Q: What does GGA-PBEsol give for LaCu4Ni (Cmmm)?
A: The average distance from Cu to its 6 nearest neighbors is 2.490 Å.

Q: What does r²SCAN give for triclinic AgCo₄CuNa₂O₈ (P-1)?
A: The average distance from Cu to its 6 nearest neighbors is 2.323 Å.